Computed values

compound  symmetry  case  theory  remark  result  observed
hexagonal MoN  P6₃/mmc  +0.8% uniaxial strain along [1-100]  DFT-HSE06  -  theoretical VBM–CBM gap 0.00 eV  unstrained MoN (phase not stated): band gap = 0 eV (a metal, no gap)
orthorhombic Cu₂ZnSnS₄  Fmm2  -  DFT-r2SCAN  -  energy per atom referenced to the I4̄ atomic arrangement 2.765 meV/atom  -
orthorhombic Al₂B₄N₃As₃  Amm2  -  rVV10  -  effective mass of electrons 0.44 m_0  -
hexagonal Co₇Ni  P6̄m2  on the lattice of Co7Pd  DFT-r2SCAN  -  electronic DOS in a window of about ±0.2 eV centered on the Fermi energy 0.798 states/eV per atom; spin polarisation of the electronic states near the Fermi level -68.76 %; largest on-site spin moment 1.908 μ_B  -
tetragonal Si  P4₂/mnm  -  mBJ  -  theoretical VBM–CBM gap 1.96 eV  Si (phase not stated): band gap = 1.12 eV (298 K, indirect, bulk)
hexagonal Hf₃Zr₃PdSb₂  P6̄2m  +4.5% biaxial strain in the (0001) plane  DFT-r2SCAN  -  relative change in the (0001) interplanar spacing -3.641 %  -
wurtzite MnTe  -  -  DFT-PBEsol  not the ground state  a-axis lattice constant 4.426 angstrom; c-axis lattice parameter 7.218 angstrom; mass density 4.950 g/cm^3; mean nearest-neighbour (NN) spacing 2.708 angstrom; shortest Te–neighbor distance in the first coordination shell 2.708 angstrom; maximum distance from Te to its first-shell neighbors 2.713 angstrom  a = 4.48, c = 7.32 Å (wurtzite, 298 K); MnTe (hexagonal, P63/mmc): density = 6 g/cm³ (298 K)
Dy2Si2O7  C2/m  -  DFT-PBEsol  -  total magnetic moment per atom 0.91 μB per atom  -